Computed values

| compound | symmetry | theory | result |
|---|---|---|---|
| NaCa2EuF8 | I4/mmm | DFT-r2SCAN | mean Bader charge on sodium atoms 0.91 e; mean Bader charge on calcium atoms 1.70 e; mean Bader charge on europium atoms 2.30 e; mean Bader charge on fluorine atoms -0.83 e |
| La2Pd4InAl3 | P-4m2 | DFT-r2SCAN | bulk resistivity times mean free path along the axis where the product is largest 34.7 ×10⁻¹⁶ Ω m² |
| SrCePuN3 | P2_1/m | DFT-r2SCAN | V/N 16.9 Å^3/atom |
| sodium lithium carbonate (NaLiCO3) | P1 | DFT-r2SCAN | energy separation ΔE to the next valence band 0.00 eV |
| CaMnF5 | C2/c | DFT-HSE06 | magnitude of the largest Mn magnetic moment within atomic spheres 3.26 μ_B |
| C3H9Cl2N5 | P-1 | r²SCAN+rVV10 shifted to the HSE06 gap | refractive index at 589 nm at 34° to the c axis 1.57; real part of the refractive index at 589 nm with the electric field 9° off the b axis 1.76; real part of the refractive index at 589 nm with the electric field 38° off the a axis 1.86 |
| Au6Ga2Al | P-62m | DFT-r2SCAN | per-atom electron population of the occupied Au(5d) states 9.6; occupied Au 5d band center relative to the Fermi level -5.06 eV; per-atom electron population of the occupied Ga(4s) states 1.4; occupied Ga 4s band center relative to the Fermi level -6.83 eV; per-atom electron population of the occupied Ga(4p) states 2.4; occupied Ga 4p band center relative to the Fermi level -4.30 eV |
| Na3MnZr2Se6 | C2/m | DFT-r2SCAN | unsigned quadrupole coupling constant (QCC) of Zr 5.10 MHz; highest ν_NQR(Zr) 1.53 MHz |
| CaScTiIr2 | I-4m2 | DFT-r2SCAN | compression modulus 119 GPa |
| Li3AlGeO5 | Pna2_1 | DFT-r2SCAN | hole eff. mass (c direction) 8.8 m₀; hole mass along the a-axis 11 m₀; hole eff. mass (b direction) 46 m₀ |
| Li3Ba2TaN4 | C2/c | DFT-r2SCAN | hydrostatic pressure coefficient of the energy gap 33.3 meV/GPa; theoretical band gap volume deformation potential -2.28 eV; theoretical dE_g^dir/d ln V -2.82 eV; bulk modulus of elasticity 68.3 GPa |
| ScAg2Ga2 | R-3m | DFT-r2SCAN | per-atom electron population of the occupied Ga(4p) states 2.4; occupied Ga 4p band center relative to the Fermi level -3.08 eV |
| Zn6InGa6 | Immm | DFT-r2SCAN | ωp 7.78 eV; square root of the mean-square Fermi velocity 11.3 ×10⁵ m/s; ρ·λ 9.73 ×10⁻¹⁶ Ω m²; minimum unscreened plasma frequency 7.00 eV; highest plasma frequency ωp in any direction 8.25 eV; resistivity–mean free path product along the best axis 8.85 ×10⁻¹⁶ Ω m² |
| SmCuW2O8 | P-1 | DFT-r2SCAN | compression modulus 104 GPa |
| LaPtAs | P6_3/mmc | DFT-r2SCAN | per-atom electron population of the occupied As(4s) states 1.5; occupied As 4s band center relative to the Fermi level -11.70 eV; per-atom electron population of the occupied As(4p) states 3.7; occupied As 4p band center relative to the Fermi level -3.65 eV |
| EuAgScS3 | C2/m | DFT-HSE06 | theoretical Eg 0.81 eV |